{"compound": "initially bare α-Al2O3(0001), then modified (O replaced by 2 F: 2.9 per nm²)", "system": "recoil ejection of F from the surface, kick along the outward normal to the F atom, which has 2 F-Al bonds to the surface and lies 0.32 Å below the highest atom, 1.37 nm² cell at 0 K, one trajectory after a recoil of 10.07 eV", "method": "r²SCAN molecular dynamics", "remark": "the fragment may still share charge with the slab where its flight was stopped", "change in potential energy ΔU at t = 5.44 fs [eV]": 1.26, "change in potential energy ΔU at t = 11.45 fs [eV]": 3.16, "change in potential energy ΔU at t = 17.13 fs [eV]": 4.43, "change in potential energy ΔU at t = 24.88 fs [eV]": 5.53, "change in potential energy ΔU at t = 33.71 fs [eV]": 6.25, "change in potential energy ΔU at t = 41.86 fs [eV]": 6.69}
{"compound": "Si(111) fully capped with H on top Si sites, 7.8 nm⁻² of which have been exchanged for F", "system": "one impact of a neutral 25 eV Ar atom, perpendicular incidence, path 1.72 Å from F lying 1.6 Å above the top and 1.72 Å from Si lying at the top itself, slab temperature 0 K, depths referenced to the highest host atom, positive downward", "method": "r²SCAN molecular dynamics", "remark": "one trajectory, not a mean", "change in potential energy ΔU at t = 39.3 fs [eV]": 14.05, "change in potential energy ΔU at t = 45.3 fs [eV]": 13.58, "change in potential energy ΔU at t = 109.6 fs [eV]": 17.67, "change in potential energy ΔU at t = 157.6 fs [eV]": 16.00, "change in potential energy ΔU at t = 205.6 fs [eV]": 14.63, "change in potential energy ΔU at t = 253.6 fs [eV]": 14.61}
{"compound": "α-cristobalite SiO2(101) with 4.9 single silanols per nm² after addition of 4.9 HF per nm²", "system": "recoil ejection of F from the surface, kick along the outward normal to the F atom, which has no covalent bonds to the surface and lies 1.97 Å below the highest atom, 1.63 nm² cell at 0 K, one trajectory after a recoil of 3.608 eV", "method": "r²SCAN molecular dynamics", "remark": "may be off, as the trajectory didn't conserve energy well", "change in potential energy ΔU at t = 8.79 fs [eV]": 0.92, "change in potential energy ΔU at t = 23.79 fs [eV]": 0.62, "change in potential energy ΔU at t = 39.16 fs [eV]": 1.04, "change in potential energy ΔU at t = 53.6 fs [eV]": 1.77, "change in potential energy ΔU at t = 68.94 fs [eV]": 1.70, "change in potential energy ΔU at t = 84.17 fs [eV]": 1.98}